Calculated properties

1. tetragonal ZnSiSb2 [P4/mmm, no. 123]: DFT (LDA) (remark: doubtful) ⟨v_F⟩ 10.37 10⁵ m/s
2. hexagonal ordered Sn0.5Ge0.5 [P63/mmc, no. 194]: DFT-PBEsol ⟨v_F⟩ 9.257 10⁵ m/s
3. L12 Ag3Au [Pm-3m]: WC (remark: doubtful) ⟨v_F⟩ 11.12 10⁵ m/s
4. rhombohedral RhRu [R-3m, no. 166], under biaxial strain of -1.5% in the (11-20) plane: DFT-PBEsol ⟨v_F⟩ 6.151 10⁵ m/s
5. tetragonal ordered EuS0.5Te0.5 [P4/mmm, no. 123]: DFT-PBE ⟨v_F⟩ 1.306 10⁵ m/s, maximum site-projected spin moment 6.809 Bohr magnetons
6. cubic BiSb [Fm-3m, no. 225]: rSCAN ⟨v_F⟩ 7.033 10⁵ m/s
7. rhombohedral RuCdP2 [R3m, no. 160]: DFT-PBEsol ⟨v_F⟩ 3.683 10⁵ m/s
8. trigonal Ge3C [P3m1, no. 156], under biaxial strain of -1.6% in the (0001) plane: DFT-PBE (remark: doubtful) ⟨v_F⟩ 4.834 10⁵ m/s
9. cubic PbCdLi2 [F-43m, no. 216]: DFT-PBE (remark: doubtful) ⟨v_F⟩ 7.504 10⁵ m/s
10. alpha′-InAg3 [Pm-3m, no. 221], under 5 GPa pressure: DFT-PBEsol ⟨v_F⟩ 12.59 10⁵ m/s, direction-averaged Drude plasma frequency 8.594 eV, orientation-averaged ρλ product 8.874 10⁻¹⁶ Ω m²
11. tetragonal Pt2Al [I4/mmm, no. 139]: DFT-r2SCAN (remark: doubtful) ⟨v_F⟩ 8.636 10⁵ m/s
12. monoclinic ordered In0.5Al0.5Sb [Cm, no. 8]: DFT-PBE (remark: doubtful) ⟨v_F⟩ 8.370 10⁵ m/s